First-principles data

Formula, Space group, Method, E_surf [J m⁻²]
HfTiNb4(103) slab, No. 123, DFT (r2SCAN), 2.02